Computed values

Crystal  Space group  System  Theory  Remark  Transverse orbital magnetoresistance Δρ/ρ (averaged over three axes, with field times mean free path at 100 T nm) [%]  Transverse orbital magnetoresistance Δρ/ρ (averaged over three axes, with field times mean free path at 1000 T nm) [%]  Longitudinal orbital magnetoresistance Δρ/ρ (averaged over three axes, with field times mean free path at 100 T nm) [%]  Longitudinal orbital magnetoresistance Δρ/ρ (averaged over three axes, with field times mean free path at 1000 T nm) [%]
purple plague (Al2Au)  Fm-3m  structure optimized with r2SCAN  r2SCAN with spin–orbit coupling + Boltzmann transport with a constant mean free path  not checked against measurements  0.41  18  0.36  12
LuHCl  R-3m  structure optimized with r2SCAN  PBEsol + Boltzmann transport with a constant mean free path  not checked against measurements; without dispersion, so weakly bound layers or chains may lie too far apart  0.80  55  0.12  2.1
GaPd5As  P4/mmm  structure optimized with r2SCAN  r2SCAN + Boltzmann transport with a constant mean free path  not checked against measurements  1.5  45  0.32  8.8
ScCu4Sn  F-43m  r2SCAN structure  r2SCAN + Boltzmann transport with a constant mean free path  not checked against measurements; the lattice has imaginary phonons at 295 K in one or more functionals  1.6  32  0.94  14
GaAuZr  P-6m2  structure optimized with r2SCAN  HSE06 + Boltzmann transport with a constant mean free path  not checked against measurements  0.95  48  0.38  13
GaK  Pnma  r²SCAN geometry, b < c < a setting  LAK + Boltzmann transport with a constant mean free path  not checked against measurements  7.7  120  4.2  42
fluorite-type In2Pt  -  structure optimized with r2SCAN  HSE06 + Boltzmann transport with a constant mean free path  not checked against measurements  0.44  17  0.23  10
PdLaSb2  P4/nmm  structure optimized with r2SCAN  r2SCAN with spin–orbit coupling + Boltzmann transport with a constant mean free path  not checked against measurements; without dispersion, so weakly bound layers or chains may lie too far apart  3.1  73  1.2  17
γ-ZrH  -  structure optimized with r2SCAN  r2SCAN with spin–orbit coupling + Boltzmann transport with a constant mean free path  not checked against measurements  1.1  38  0.19  5.5
In2Hg2Sr  I4/mmm  structure optimized with r2SCAN  LAK + Boltzmann transport with a constant mean free path  not checked against measurements  2.2  55  0.74  13
Pt5P2  C2/c  r2SCAN structure, axes b < c < a  r2SCAN + Boltzmann transport with a constant mean free path  not checked against measurements  4.4  93  1.8  33
Hg2Na3  P4_2/mnm  structure optimized with r2SCAN  r2SCAN + Boltzmann transport with a constant mean free path  not checked against measurements  5.7  95  3.2  34
PtMg3  P6_3/mmc  structure optimized with r2SCAN  HSE06 + Boltzmann transport with a constant mean free path  not checked against measurements  1.8  37  0.82  16
Tl3Ca7N2  Cmmm  r²SCAN meta-GGA geometry, axes labelled b, a, c from longest to shortest  r2SCAN with spin–orbit coupling + Boltzmann transport with a constant mean free path  not checked against measurements  1.2  44  0.33  7.9
Pt2CaGe2  P4/nmm  structure optimized with r2SCAN  LAK + Boltzmann transport with a constant mean free path  not checked against measurements  2.9  79  1.1  23
Ir3LaGe2  P6/mmm  structure optimized with r2SCAN  r2SCAN with spin–orbit coupling + Boltzmann transport with a constant mean free path  not checked against measurements  1.3  25  0.51  10